Simulation summary

We ran r2SCAN on HSE06 geometries on a P<sub>N</sub>-P<sub>N</sub> pair in GaN (charge +1, spin 1/2, about Cs symmetry, nucleus: Ga with 4 N at 1.94 to 1.96 Å, 3.3 Å from the atom with the most spin, mean of 2 alike) (remark: this charge is never the stable one) and found that its quadrupole coupling eQVzz/h of ⁶⁹Ga is 5.00 MHz and its net spin on the atom (in its Voronoi cell) is 0.001 electrons.